Calculated properties

wurtzite Al0.75Sc0.25N with La on 16.7% of the cation sites, (0001) film at +1% biaxial strain, one quasi-random Al28Sc12La8N48 cell / r²SCAN+rVV10 / effective CN of N 3.4 / average length of bonds to N 1.979 angstrom
rock salt GaN with Mg on 4.17% of the cation sites and Zr on 4.17% of the cation sites, stress-free, one quasi-random Ga44Mg2Zr2N48 cell / r²SCAN+rVV10 / effective CN of N 5.9 / average length of bonds to N 2.115 angstrom
wurtzite AlN with Zn on 8.33% of the cation sites and Zr on 8.33% of the cation sites, (0001) film at 0% biaxial strain, one quasi-random Al40Zn4Zr4N48 cell / r²SCAN+rVV10 / effective CN of N 3.9 / average length of bonds to N 1.913 angstrom
layered hexagonal (held flat) AlN with Mg on 25% of the cation sites and Ta on 12.5% of the cation sites, stress-free, one quasi-random Al30Mg12Ta6N48 cell / r²SCAN+rVV10 / effective CN of N 4.6 / average length of bonds to N 1.995 angstrom
NaCl-type Al0.67Sc0.33N with Y substituting 8.33% of the cations, fully relaxed, single Al28Sc16Y4N48 SQS / r²SCAN+rVV10 / effective CN of N 5.6 / average length of bonds to N 2.125 angstrom
wurtzite Al0.75Sc0.25N alloyed with Ga at 16.7% of the cation sites, (0001) thin film under +2% biaxial strain, one quasirandom Al28Sc12Ga8N48 supercell / r²SCAN+rVV10 / effective CN of N 3.8 / average length of bonds to N 1.955 angstrom
wz-GaN:Li,Ti with 4.17% Li and 8.33% Ti as percentages of all cation sites, fully relaxed, single Ga42Ti4Li2N48 SQS / r²SCAN+rVV10 / effective CN of N 4.0 / average length of bonds to N 1.945 angstrom
zinc blende Al0.83Sc0.17N with Gd on 8.33% of the cation sites, stress-free, one quasi-random Al36Sc8Gd4N48 cell / r²SCAN+rVV10 / effective CN of N 3.7 / average length of bonds to N 1.938 angstrom
boron and yttrium co-doped zinc blende AlN, 12.5 at.% B and 12.5 at.% Y on the cation sublattice, fully relaxed, single Al36B6Y6N48 SQS / r²SCAN+rVV10 / effective CN of N 2.9 / average length of bonds to N 1.793 angstrom
layered hexagonal GaN co-doped with 8.33 cat% Zn and 8.33 cat% Ti, held flat, fully relaxed, single Ga40Zn4Ti4N48 SQS / r²SCAN+rVV10 / effective CN of N 3.6 / average length of bonds to N 1.952 angstrom
layered hexagonal (held flat) AlN with B on 16.7% of the cation sites and Y on 16.7% of the cation sites, stress-free, one quasi-random Al32B8Y8N48 cell / r²SCAN+rVV10 / effective CN of N 2.7 / average length of bonds to N 1.755 angstrom
wurtzite Al0.67Sc0.33N alloyed with Y at 16.7% of the cation sites, (0001) thin film under +2% biaxial strain, one quasirandom Al24Sc16Y8N48 supercell / r²SCAN+rVV10 / effective CN of N 3.7 / average length of bonds to N 2.014 angstrom
h-BN-like Ga0.75Sc0.25N with 16.7% In substitution on the cation sublattice, layers constrained to be planar, fully relaxed, single Ga28Sc12In8N48 SQS / r²SCAN+rVV10 / effective CN of N 4.0 / average length of bonds to N 2.048 angstrom
magnesium and titanium co-doped zinc blende AlN, 25 at.% Mg and 25 at.% Ti on the cation sublattice, fully relaxed, single Al24Mg12Ti12N48 SQS / r²SCAN+rVV10 / effective CN of N 3.8 / average length of bonds to N 1.932 angstrom
wz-GaN:Ca,Hf with 16.7% Ca and 16.7% Hf as percentages of all cation sites, (0001) thin film under +2% biaxial strain, one quasirandom Ga32Ca8Hf8N48 supercell / r²SCAN+rVV10 / effective CN of N 3.6 / average length of bonds to N 2.008 angstrom
cubic zinc-blende Al0.83Sc0.17N with 16.7% of the cations substituted by In, fully relaxed, single Al32Sc8In8N48 SQS / r²SCAN+rVV10 / effective CN of N 3.8 / average length of bonds to N 1.951 angstrom
zinc blende Al0.75Sc0.25N with B on 8.33% of the cation sites, stress-free, one quasi-random Al32Sc12B4N48 cell / r²SCAN+rVV10 / effective CN of N 3.3 / average length of bonds to N 1.849 angstrom
layered hexagonal GaN co-doped with 8.33 cat% Mg and 8.33 cat% Zr, held flat, fully relaxed, single Ga40Mg4Zr4N48 SQS / r²SCAN+rVV10 / effective CN of N 3.7 / average length of bonds to N 1.976 angstrom
layered hexagonal (held flat) Al0.67Sc0.33N with Ca on 6.25% of the cation sites and compensating vacancies on 2.08% of the N sites, stress-free, one quasi-random Al29Sc16Ca3N47 cell / r²SCAN+rVV10 / effective CN of N 4.4 / average length of bonds to N 2.021 angstrom
polar orthorhombic (Pca21) ZrO2 with Nb on 12.5% of the cation sites and N on 6.25% of the anion sites, stress-free, one quasi-random Zr28Nb4O60N4 cell / r²SCAN+rVV10 / effective CN of N 3.6 / average length of bonds to N 2.098 angstrom
wz-AlN:Ga,La with 8.33% Ga and 8.33% La as percentages of all cation sites, fully relaxed, single Al40Ga4La4N48 SQS / r²SCAN+rVV10 / effective CN of N 3.7 / average length of bonds to N 1.911 angstrom
Ta,N-codoped monoclinic ZrO2 (P21/c) with Ta on 3.12% of cation sites and N on 1.56% of anion sites, fully relaxed, single Zr31TaO63N SQS / r²SCAN+rVV10 / effective CN of N 3.6 / average length of bonds to N 2.127 angstrom
wurtzite GaN with Ca on 16.7% of the cation sites and Ta on 8.33% of the cation sites, stress-free, one quasi-random Ga36Ca8Ta4N48 cell / r²SCAN+rVV10 / effective CN of N 3.6 / average length of bonds to N 1.972 angstrom
wz-GaN:Be,Ti with 4.17% Be and 4.17% Ti as percentages of all cation sites, fully relaxed, single Ga44Be2Ti2N48 SQS / r²SCAN+rVV10 / effective CN of N 4.0 / average length of bonds to N 1.936 angstrom